{"compound": "zinc-blende GaN", "space_group": "F4̄3m", "system": "(110) slab, 9.7 Å film", "method": "vdW-DF-cx", "conduction band minimum below the vacuum level [eV]": 4.45, "experiment": "GaN (P63mc): electron affinity = 4.1 eV"}
{"compound": "trigonal MgHgZnTe₃", "space_group": "P3m1", "system": "(112̄0) slab, 6.7 Å film", "method": "PBE", "conduction band minimum below the vacuum level [eV]": 3.48}
{"compound": "InGa2Sb3", "space_group": "I-4m2", "system": "(100) surface, 8.9 Å film", "method": "SCAN", "conduction band minimum below the vacuum level [eV]": 4.07}
{"compound": "InSb", "system": "(10-10) film, about 12 Å thick", "method": "PBE+D3", "conduction band minimum below the vacuum level [eV]": 3.86}
{"compound": "orthorhombic Sb₂Se₃", "space_group": "Pnma", "system": "sheet, 3 layers", "method": "LDA", "conduction band minimum below the vacuum level [eV]": 4.56, "experiment": "Sb2Se3 (Pnma): electron affinity = 4.15 eV"}
{"compound": "PVC₂", "system": "sheet", "method": "PBEsol", "conduction band minimum below the vacuum level [eV]": 5.99}
{"compound": "trigonal ordered Cd₀.₇₅Zn₀.₂₅Se", "space_group": "P3m1", "system": "(112̄0) slab, 4.2 Å film", "method": "LDA", "conduction band minimum below the vacuum level [eV]": 3.77}
{"compound": "m-Li₂ZrO₃", "system": "(010) slab, 13.6 Å film", "method": "r2SCAN", "conduction band minimum below the vacuum level [eV]": 2.24}
{"compound": "Si2CGe", "space_group": "P3m1", "system": "(11-20) surface, 3.5 Å film", "method": "PBE", "conduction band minimum below the vacuum level [eV]": 4.45}
{"compound": "Cu2WS4", "system": "As substituting for S in a sheet, 6.25% As", "method": "HSE03", "remark": "doubtful", "conduction band minimum below the vacuum level [eV]": 5.27}
{"compound": "CsBiF₆", "system": "(11-20) film, about 8 Å thick", "method": "PBEsol", "conduction band minimum below the vacuum level [eV]": 6.21}
{"compound": "zinc-blende Si₀.₅Ge₀.₅", "system": "(110) slab, 7.9 Å film, hydrogen-capped", "method": "WC", "conduction band minimum below the vacuum level [eV]": 3.41}
{"compound": "2H-GaS", "system": "sheet, 4 layers", "method": "revPBE+D3", "conduction band minimum below the vacuum level [eV]": 3.71}
{"compound": "cubic C", "space_group": "Fd3̄m", "system": "(111) slab, 16.5 Å film, hydrogen-capped", "method": "r2SCAN+rVV10", "conduction band minimum below the vacuum level [eV]": 0.56}
{"compound": "wurtzite CdTe", "system": "(101̄0) slab, 8.1 Å film", "method": "LDA", "conduction band minimum below the vacuum level [eV]": 4.19, "experiment": "CdTe (F-43m): electron affinity = 4.28 eV (p-type)"}
{"compound": "GaAl2PAs2", "space_group": "Imm2", "system": "(010) surface, 12.0 Å film", "method": "PBE", "conduction band minimum below the vacuum level [eV]": 4.12}
{"compound": "rhombohedral ordered GaP₀.₅Sb₀.₅", "space_group": "R3m", "system": "(112̄0) slab, 6.2 Å film", "method": "PBE", "conduction band minimum below the vacuum level [eV]": 4.72}
{"compound": "t-HfO₂", "system": "(100) slab, 3.6 Å film", "method": "r2SCAN", "conduction band minimum below the vacuum level [eV]": 1.96, "experiment": "HfO2 (phase not stated): electron affinity = 2.7 eV"}
{"compound": "orthorhombic SnS", "space_group": "Pnma", "system": "(010) slab, 8.0 Å film", "method": "PBEsol", "conduction band minimum below the vacuum level [eV]": 4.06, "experiment": "SnS (Pnma): electron affinity = 3.65 eV (single crystal, 300 K, XPS and IPES)"}
{"compound": "rhombohedral In₄NP₃", "space_group": "R3m", "system": "(112̄0) slab, 8.1 Å film", "method": "r2SCAN", "conduction band minimum below the vacuum level [eV]": 4.45}
{"compound": "monoclinic HfWO₄", "space_group": "P2₁", "system": "(001) slab, 10.3 Å film", "method": "HSE06", "conduction band minimum below the vacuum level [eV]": 2.57}
{"compound": "Ge2STe", "space_group": "Cm", "system": "(010) surface, 13.9 Å film", "method": "HSE03", "conduction band minimum below the vacuum level [eV]": 4.02}
{"compound": "BAl2P2As", "space_group": "Imm2", "system": "(100) surface, 7.3 Å film", "method": "r2SCAN", "conduction band minimum below the vacuum level [eV]": 4.54}
{"compound": "chalcopyrite MgSiN₂", "system": "(110) slab, 4.9 Å film", "method": "HSE06@PBE", "conduction band minimum below the vacuum level [eV]": 2.73}
{"compound": "InAs", "system": "(110) slab, 13.1 Å film", "method": "LDA", "conduction band minimum below the vacuum level [eV]": 4.56, "experiment": "electron affinity = 4.9 eV (single crystal, (110) face, photoelectric threshold minus gap)"}
{"compound": "orthorhombic ordered W₀.₅Mo₀.₅SeTe", "space_group": "Pmn2₁", "system": "sheet, 1 layer", "method": "r2SCAN+rVV10", "remark": "doubtful", "conduction band minimum below the vacuum level [eV]": 4.65}
{"compound": "orthorhombic Si₂P₂O", "space_group": "Cmc2₁", "system": "(010) slab, 6.4 Å film", "method": "LDA", "conduction band minimum below the vacuum level [eV]": 4.40}
{"compound": "tetragonal ordered Cd₀.₂Hg₀.₈Se", "space_group": "I4̄m2", "system": "(100) slab, 8.9 Å film", "method": "PBE", "conduction band minimum below the vacuum level [eV]": 4.77}
{"compound": "theta-Al₂O₃", "space_group": "C2/m", "system": "(001) slab, 10.9 Å film", "method": "HSE06", "conduction band minimum below the vacuum level [eV]": 3.28, "experiment": "Al2O3 (phase not stated): electron affinity = 1 eV"}
{"compound": "SnGe", "space_group": "P63mc", "system": "(11-20) surface, 6.5 Å film, hydrogen-capped", "method": "PBE+D3(BJ)", "conduction band minimum below the vacuum level [eV]": 3.21}
{"compound": "monoclinic ordered In₀.₇₅Ga₀.₂₅Te₀.₂₅Se₀.₇₅", "space_group": "Cm", "system": "sheet, 2 layers", "method": "PBE+D3", "remark": "doubtful", "conduction band minimum below the vacuum level [eV]": 4.66}
{"compound": "hexagonal ZrSiC₂", "space_group": "P6₃mc", "system": "(101̄0) slab, 8.6 Å film", "method": "PBE", "conduction band minimum below the vacuum level [eV]": 2.46}